DFT results

HSE06 run on tetragonal cesium trifluoride (CsF3) in I4/mcm finished: calculated band-gap energy = 4.45 eV
r²SCAN+rVV10 run on CaMnCdP2 in P21/m finished: calculated band-gap energy = 0.76 eV
HSE06 run on rhombohedral NaZn3ScS5 in R3m finished: calculated band-gap energy = 2.76 eV
r²SCAN+rVV10 run on antiperovskite Ce3AlN finished: calculated band-gap energy = 0.00 eV
r²SCAN run on trigonal tantalum dihydride (TaH2) in P-3m1 finished: calculated band-gap energy = 0.00 eV
HSE06+D3 run on trigonal AgScP2Se6 in P-31c finished: calculated band-gap energy = 2.33 eV
HSE06 run on cubic KPtAs in P2_13 finished: calculated band-gap energy = 0.00 eV
r²SCAN run on orthorhombic NbPd2 in Immm finished: calculated band-gap energy = 0.00 eV
HSE06 run on trigonal potassium sulfite (K2SO3) in P-3m1 finished: calculated band-gap energy = 6.40 eV
HSE06 run on trigonal PtHfSe2S2 in P-3m1 finished: calculated band-gap energy = 1.08 eV
DD-r²SCANH with spin-orbit coupling run on RbK3S3Cl2 in Pmn21 finished: calculated band-gap energy = 3.93 eV
HSE06 run on rhombohedral NaLiTa2O4 in R3m finished: calculated band-gap energy = 2.51 eV